First-principles data

compound; space group; case; measured; functional; specific surface energy [J/m^2]
gadolinium pyrogermanate; P1, no. 1; (10-1) face; -; DFT-r2SCAN; 1.0
Zn(OH)2·H2O; P1, no. 1; (001) face; -; DFT-r2SCAN; 0.3
rock salt hafnium carbide; Fm-3m, no. 225; (100) face; HfC (phase not stated): mean surface energy 2.13 J/m² (1723 K, multiphase equilibrium); DFT-r2SCAN; 1.9
Se9S; P3_121, no. 152; (11-20) face; -; r²SCAN+rVV10; 0.2